Simulation summary

compound  functional  remark  E − E_fluorite [meV per atom]
t-zirconia  AM05  doubtful: it includes the strain energy of another functional's geometry  -23.03